DFT results

MeCp-precovered Ru(0001) (1.9 ligands/nm²) with adsorbed NH3 (1.59 nm² cell) was studied in rev-vdW-DF2 (remark: this method missed its lab check on clean surfaces; the clean surface's cell may differ in width), where its change in adsorption energy relative to the clean surface (positive = weaker binding) equals 0.34 eV.